DFT results

We ran DFT-HSE06 on Cd on a lattice site in Ge (at the measured lattice, charge 0, spin 1, about C3v symmetry, nucleus: Ge with 4 Ge at 2.45 Å, 6.12 Å from the atom with the most spin, mean of 6 alike) (remark: probably depends on the cell's size; sensitive to the k-mesh; the isotropic part lacks core polarization) and found that its germanium-73 hyperfine tensor eigenvalue closest to zero is 0.43 MHz, its ⁷³Ge principal hyperfine coupling constant of intermediate magnitude is 0.51 MHz and its principal component of A(⁷³Ge) with the largest absolute value is -1.36 MHz. When Os on Ge's site in rutile GeO2 [P42/mnm] (charge +1, spin 3/2, about D2h symmetry, nucleus: Ge with 6 O at 1.85 to 1.90 Å, 3.47 Å from the atom with the most spin, mean of 4 alike) is calculated with DFT-HSE06 (remark: the ground state is unsure; the isotropic part lacks core polarization), the germanium-73 hyperfine tensor eigenvalue closest to zero is -0.67 MHz, the ⁷³Ge principal hyperfine coupling constant of intermediate magnitude is -0.68 MHz and the principal component of A(⁷³Ge) with the largest absolute value is -1.07 MHz.